When H2O adsorbed on a full inhibitor layer of benzotriazole (bound by benzotriazole + OH* → C6H4N3* + H2O; 4.2 per nm²) on amorphous HfO2 film surface with an areal OH density of 6.7/nm² (1.19 nm² surface unit cell) is calculated with transition-state theory on r2SCAN+rVV10 (remark: this method missed its lab check on layers' densities and losses; one patch of a glass that a learned potential made), the Arrhenius activation energy of molecular desorption (250 °C) is 0.99 eV, the log10 of the prefactor of molecular desorption in s⁻¹ (250 °C) is 16.6, the log10 of the rate constant of molecular desorption in s⁻¹ (150 °C) is 4.8, the log10 of the rate constant of molecular desorption in s⁻¹ (250 °C) is 7.0, the log10 of the rate constant of molecular desorption in s⁻¹ (350 °C) is 8.6 and the log10 of the rate constant of molecular desorption in s⁻¹ (450 °C) is 9.6.
We ran transition-state theory on optB88-vdW//r2SCAN+rVV10 on HfCl4 adsorbed on a full inhibitor layer of (tert-butyl)(dimethylamino)dimethylsilane (bound by SiMe2(tBu)(NMe2) → SiC8H20N* + ½ H2; 2.0 per nm²), less one molecule per cell, on bare W(110) (1.48 nm² cell) (remark: not checked against measurements; with estimated vibrations) and found that its Arrhenius activation energy of molecular desorption (250 °C) is 3.03 eV, its log10 of the rate constant of molecular desorption in s⁻¹ (150 °C) is -17.8, its log10 of the rate constant of molecular desorption in s⁻¹ (250 °C) is -10.9 and its log10 of the rate constant of molecular desorption in s⁻¹ (350 °C) is -6.2.
We ran transition-state theory on optB88-vdW//r2SCAN+rVV10 on bis(acetylacetonato)dicarbonylruthenium adsorbed on a full inhibitor layer of acetic acid (bound by AcOH → C2H3O2* + ½ H2; 7.6 per nm²), less one molecule per cell, on bare Ru(0001) (1.57 nm² cell) (remark: not checked against measurements; with estimated vibrations) and found that its Arrhenius activation energy of molecular desorption (250 °C) is 0.98 eV, its log10 of the rate constant of molecular desorption in s⁻¹ (150 °C) is 7.0, its log10 of the rate constant of molecular desorption in s⁻¹ (250 °C) is 9.2 and its log10 of the rate constant of molecular desorption in s⁻¹ (350 °C) is 10.7.
When tetrakis(tert-butoxo)hafnium adsorbed on bare (100) face of TiN (1.78 nm² surface unit cell) is calculated with transition-state theory on rev-vdW-DF2//r2SCAN+rVV10 (remark: not checked against measurements), the Arrhenius activation energy of molecular desorption (250 °C) is 2.87 eV, the log10 of the rate constant of molecular desorption in s⁻¹ (150 °C) is -8.9, the log10 of the rate constant of molecular desorption in s⁻¹ (250 °C) is -2.3, the log10 of the rate constant of molecular desorption in s⁻¹ (350 °C) is 2.1 and the log10 of the rate constant of molecular desorption in s⁻¹ (450 °C) is 5.3.
When bis(ethylcyclopentadienyl)ruthenium adsorbed on a full inhibitor layer of pinacolborane (bound by HBpin + H* → BC6H12O2* + H2; 1.7 per nm²), less one molecule per cell, on amorphous Si3N4 with 4.3 NH2 and 4.3 NH per 100 Å² of surface (1.16 nm² surface unit cell) is calculated with transition-state theory on ωB97M-V//r2SCAN+rVV10 (remark: not checked against measurements; one patch of a glass that a learned potential made; the slab has a lower form; with estimated vibrations), the Arrhenius activation energy of molecular desorption (250 °C) is 1.18 eV, the log10 of the rate constant of molecular desorption in s⁻¹ (150 °C) is 4.1, the log10 of the rate constant of molecular desorption in s⁻¹ (250 °C) is 6.9 and the log10 of the rate constant of molecular desorption in s⁻¹ (350 °C) is 8.7.
When bis(hexafluoroacetylacetonato)copper adsorbed on amorphous SiO2 with 4.1 OH per nm² (2.90 nm² cell) is calculated with transition-state theory on rev-vdW-DF2//r2SCAN+rVV10 (remark: not checked against measurements; one patch of a glass that a learned potential made; the slab has a lower form), the Arrhenius activation energy of molecular desorption (250 °C) is 0.99 eV, the log10 of the rate constant of molecular desorption in s⁻¹ (150 °C) is 6.8, the log10 of the rate constant of molecular desorption in s⁻¹ (250 °C) is 9.1, the log10 of the rate constant of molecular desorption in s⁻¹ (350 °C) is 10.6 and the log10 of the rate constant of molecular desorption in s⁻¹ (450 °C) is 11.7.
We ran transition-state theory on rev-vdW-DF2//r2SCAN+rVV10 on MoCl5 adsorbed on a full inhibitor layer of acetic acid (bound by AcOH + OH* → C2H3O2* + H2O; 3.4 per nm²), less one molecule per cell, on amorphous WO3 with an OH density of 4.1 nm⁻², as a model of native W oxide (1.46 nm² surface unit cell) (remark: not checked against measurements; one patch of a glass that a learned potential made; with estimated vibrations) and found that its Arrhenius activation energy of molecular desorption (400 °C) is 0.88 eV, its log10 of the rate constant of molecular desorption in s⁻¹ (250 °C) is 9.0, its log10 of the rate constant of molecular desorption in s⁻¹ (400 °C) is 10.9 and its log10 of the rate constant of molecular desorption in s⁻¹ (550 °C) is 12.1.
We ran transition-state theory on rev-vdW-DF2//r2SCAN+rVV10 on tricarbonyl(trimethylenemethane)ruthenium adsorbed on hydroxylated (0001) surface of hexagonal La2O3 with 10.0 OH groups per nm² (1.20 nm² surface unit cell) (remark: not checked against measurements; includes a rearrangement of the surface; the slab has a lower form; the surface has many forms, and lower ones may exist) and found that its Arrhenius activation energy of molecular desorption (250 °C) is 0.48 eV, its log10 of the rate constant of molecular desorption in s⁻¹ (150 °C) is 11.4 and its log10 of the rate constant of molecular desorption in s⁻¹ (250 °C) is 12.5.